| Crystal | Symmetry | Method | Average interlayer spacing [angstrom] |
|---|---|---|---|
| zirconium selenide ZrSe3 | #11 | PBE+D3(BJ) | 9.248 |